{"formula": "NiAs-type CrSb", "xc": "LDA", "electronic DOS in a window of about ±0.2 eV centered on the Fermi energy [states/eV per atom]": 0.553, "average electron speed at the Fermi level [10⁵ m/s]": 4.704, "spin polarization ratio near the Fermi energy [%]": 24.66, "largest atomic spin magnetic moment [μ_B]": 2.955, "observed": "ordered moment 2.7 μB (B8_1 (NiAs type), for Cr, given as 2S, below Neel point, neutron diffraction)"}
{"formula": "CuCdGa4Bi4", "sg": "C222", "case": "at 4.5 GPa", "xc": "LDA", "electronic DOS in a window of about ±0.2 eV centered on the Fermi energy [states/eV per atom]": 0.420}
{"formula": "monoclinic ordered PdSi0.25Ge0.75", "sg": "Pm", "xc": "GGA-PBE", "electronic DOS in a window of about ±0.2 eV centered on the Fermi energy [states/eV per atom]": 0.279}
{"formula": "hexagonal Al2Th", "sg": "P6/mmm", "case": "+1.2% uniaxial strain along [0001]", "xc": "LDA+SOC", "electronic DOS in a window of about ±0.2 eV centered on the Fermi energy [states/eV per atom]": 0.203, "average electron speed at the Fermi level [10⁵ m/s]": 3.909}